DFT results

With PBEsol on HSE06 geometries, we obtain for an O vacancy (charge 0; 2.8 Å into the amorphous Hf0.5Zr0.5O2 from the SiO2/Hf0.5Zr0.5O2 interface nearest the channel's lower face; nearest its centre are Hf at 2.1 Å, Zr at 2.1 Å and Zr at 2.3 Å) in a stack of Hf₀.₅Zr₀.₅O₂/SiO₂ bilayer on (001) silicon (remark: atoms' shifts narrowly missed their lab check; one small model of the interface) an initial-state Hf 4f binding-energy shift caused by the defect (one atom 2.1 Å from the defect's centre) of -0.05 eV, an initial-state Zr 3d binding-energy shift caused by the defect (one atom 2.1 Å from the defect's centre) of -0.30 eV, an initial-state Zr 3d binding-energy shift caused by the defect (one atom 2.3 Å from the defect's centre, the lower in value of 2 sorts there) of -0.40 eV, an initial-state Zr 3d binding-energy shift caused by the defect (one atom 2.3 Å from the defect's centre, the higher in value of 2 sorts there) of -0.31 eV, an initial-state O 1s binding-energy shift caused by the defect (one atom 2.5 Å from the defect's centre, the lower in value of 2 sorts there) of 0.03 eV and an initial-state O 1s binding-energy shift caused by the defect (one atom 2.5 Å from the defect's centre, the higher in value of 2 sorts there) of 0.16 eV.